Computed values

Within PBE+U, pyrophanite (MnTiO3) (-4.5% isotropic strain within the (0001) plane) is found to have a magnetization M of 0.00 μ_B/atom.
WReS3Te [P3m1] was studied in DFT-LDA, where its magnetization M equals 0.00 μ_B/atom.
Zn2Mn2SeTe3 [P3m1] was studied in DFT (PBE), where its magnetization M equals 1.20 μ_B/atom.
Sr2IrNiO6 [I4/m] was studied in optB88-vdW, where its magnetization M equals 0.49 μ_B/atom.
Within RPBE, Mn2P2O7 [P2_1/c] (+0.8% isotropic strain within the (001) plane) (remark: not the ground state) is found to have a magnetization M of 0.91 μ_B/atom.
Within hybrid DFT (HSE06), zinc-blende MnSe (remark: not the ground state) is found to have a magnetization M of 2.50 μ_B/atom.
LuVO3 [Pm-3m] (using the PrVO3 cell parameters) was studied in DFT (PBEsol) (remark: doubtful), where its magnetization M equals 0.12 μ_B/atom.
CoZn [P6/mmm] (antiferromagnetic order between adjacent (0001) planes) was studied in DFT (PBE), where its magnetization M equals 0.00 μ_B/atom.
A two-dimensional (2D) nanosheet of VSnS2Se2 (uniaxial ΔL/L_0 = -1.5% along the in-plane direction orthogonal to a shortest lattice vector) was studied in AM05, where its magnetization M equals 0.13 μ_B/atom.
Within DFT (PBE), a sheet of TiVS4 is found to have a magnetization M of 0.03 μ_B/atom.
Within DFT-LDA, Sc2MnS4Cl2 [I4/mmm] (+2.25% shear strain between [110] and [001]) is found to have a magnetization M of 0.33 μ_B/atom.
Within DFT (r2SCAN), MgTl2NiF7 [Imma] is found to have a magnetization M of 0.00 μ_B/atom.